First-principles data

When W5Pb (Cmmm) is calculated with DFT (PBEsol), the mean atomic volume is 16.7 Å^3/atom.

We ran HISS on Y2Sc2Ge2N (I4/mmm) and found that its electronic density of states near the Fermi level (within about 0.2 eV) is 0.519 states/eV per atom.

We ran r2SCAN meta-GGA on Mo2P3 (P-6m2) and found that its minimum optical phonon frequency ω_min at the Γ point (imaginary modes negative) is 146.3 cm⁻¹.

When Zr2CuPdAl2 (C2/m) is calculated with DFT (PBEsol) (remark: without LO-TO splitting), the highest optical phonon frequency at Γ is 426 cm⁻¹.